Task: estimate the r2SCAN meta-GGA result for a (110)-oriented PrRhSi₂ surface (No. 63) (Pr termination above Si).
Answer: E_surf 1.47 J/m^2